Computed values

Crystal; Symmetry; System; Method; Remark; Computed energy band gap [eV]
monoclinic Ga4Te2SeS; Pm, monoclinic; +2% uniaxial strain along [010], other dimensions held; rev-vdW-DF2; doubtful: the gap is so narrow that the bands may be crossed or inverted; 0.14